Within r2SCAN+U, Fe3Ti5O12 in P1 is found to have a calculated Eg of 0.55 eV. In experiments on TiB2 (P6/mmm), the shear modulus is 241 GPa (ceramic, ultrasonic velocity) and the Young's modulus is 540 GPa (ceramic, hot pressed). AlB2-type TiB2 in P6/mmm was studied in DFT-PBE, where its modulus of rigidity equals 255.6 GPa and its Young's modulus (Y) equals 574 GPa. Within DFT-PBE, monoclinic MgTeO3 in P2_1/c, No. 14 is found to have a calculated Eg of 3.49 eV. Within DFT-PBE, CuCdF4 in R-3 is found to have a magnetization M of 0.17 μB/atom. Sr2RhTaO6 in P21/c was studied in DFT-PBE, where its magnetization M equals 0.00 μB/atom. Within DFT-r2SCAN, tetragonal MnNbO4 in P-42_1m, No. 113 is found to have a formation energy of -2.55 eV atom⁻¹. triclinic Li9Fe5O14 in P-1, No. 2 was studied in r2SCAN+U, where its density equals 3.93 g/cm^3 and its energy above the convex hull of competing phases equals 10 meV/atom. Within r2SCAN+rVV10, K2CuFeCl6 in P4/mnc is found to have a magnetization M of 0.00 μB/atom. Within DFT-r2SCAN, hexagonal ErCdGa in P-62m, No. 189 (remark: 4f levels left out) is found to have a calculated Eg of 0.00 eV. monoclinic Cr4O5(OH)3 in Pm, No. 6 was studied in PBE+U, where its mean atomic volume equals 8.4 Å³ per atom. tetragonal TlAuCl2 in I4/mcm, No. 140 was studied in r2SCAN+rVV10, where its bulk modulus B equals 24 GPa. Na2CdGe in P63/mmc was studied in DFT-r2SCAN, where its formation energy equals -0.12 eV atom⁻¹. hexagonal LaMn2Ni3 in P6/mmm, No. 191 was studied in DFT-r2SCAN, where its max. atomic moment equals 3.56 Bohr magnetons, its magnetization equals 1.05 T, its unsigned degree of spin polarisation at EF equals 34 % and its energy of the lowest non-ferromagnetic order relative to the ferromagnetic state equals 34 meV per magnetic atom. Within DFT-HSE06, tetragonal Li3TaS4 in I-42m, No. 121 is found to have a calculated smallest direct gap of 4.00 eV. Within DFT-r2SCAN, EuNbO3 in Pm-3m is found to have a modulus of rigidity of 82 GPa and a Young's modulus (Y) of 215 GPa. LiHfOsBi in F-43m was studied in DFT-PBE, where its magnetization M equals 0.00 μB/atom. orthorhombic Cu2PtSe6 in Pnnm, No. 58 was studied in DFT-r2SCAN, where its magnetization M equals 0.00 μB/atom. Within derived from r2SCAN and from the RPA on formation and cohesion (on PBE's orbitals), CsK2Sb in Fm-3m is found to have a formation energy correction (RPA) of 0.05 eV atom⁻¹. Within r2SCAN+U+V (U and V by linear response), perovskite RbCuF3 in I4/mcm, No. 140 (element: Cu) is found to have a highest r2SCAN+U+V on-site magnetic moment of 0.80 Bohr magnetons. trigonal Cs2NbVBr6 in P-3m1, No. 164 was studied in r2SCAN+U+rVV10, where its calculated smallest direct gap equals 1.80 eV. tetragonal CuO in P4_2/mmc, No. 131 was studied in DFT-HSE06, where its Eg (HSE06) equals 2.71 eV. Within DFT-r2SCAN, Li2MoO4 in Pc (no spin) is found to have a bulk modulus B of 33 GPa. KLi2LuO3 in P3m1 was studied in DFT-r2SCAN, where its magnetization M equals 0.00 μB/atom. Within AFQMC on cohesion (against r2SCAN+rVV10), Ag2S in Cmcm is found to have a change in cohesive energy on going from DFT to auxiliary-field QMC of -0.29 eV atom⁻¹.